Simulation summary

Formula, Case, Functional, Remark, Result
amorphous In-Ga-Zn oxide (In:Ga:Zn = 5:1:6), "Zn atom (bonded to 4 O; 2.88 Å from the defect) at interstitial H (charge -1; as H on metal; nearest metals In at 1.9 Å, In at 2.1 Å, Zn at 2.7 Å, Zn at 2.9 Å and In at 3.1 Å)", r²SCAN, "such values missed their lab check; a learned potential made the glass; usually not the lowest form at this charge; the sign means little, as η is near 1", ⁶⁷Zn NQCC (C_Q) 18.3 MHz; η_Q 0.97
amorphous In-Zn-O with In:Zn = 1:2, "Zn atom (bonded to 4 O; to 5 O without the defect; 3.97 Å from the defect) at interstitial H (charge -1; as H on metal; nearest metals In at 1.8 Å, Zn at 1.9 Å, Zn at 2.1 Å, In at 2.9 Å and In at 2.9 Å)", r²SCAN, such values missed their lab check; a learned potential made the glass; usually not the lowest form at this charge, ⁶⁷Zn NQCC (C_Q) -21.7 MHz; η_Q 0.46
amorphous Ga-Zn-O with Ga:Zn = 1:2, "Zn atom (bonded to 4 O at 1.93 to 2.09 Å), pristine, quenched model 4", r²SCAN, such values missed their lab check; a learned potential made the glass, ⁶⁷Zn NQCC (C_Q) 37.1 MHz; η_Q 0.35
amorphous InGaZnO4 cooled from the melt at 3 K/ps, "Zn atom (bonded to 4 O; 2.89 Å from the defect) at an O vacancy with one H 2.9 Å away (charge -1; as H on metal; the missing O was bonded to 3 In; the metals nearest to the vacant site are In at 1.9 Å, In at 1.9 Å, In at 2.0 Å, Zn at 2.9 Å and Ga at 3.5 Å)", HSE06 on r²SCAN geometries, "such values missed their lab check; a learned potential made the glass; metals trap two of the electrons, and in HSE06 such forms are almost never as stable as charge +1; includes a lasting rearrangement of the glass", ⁶⁷Zn NQCC (C_Q) 19.4 MHz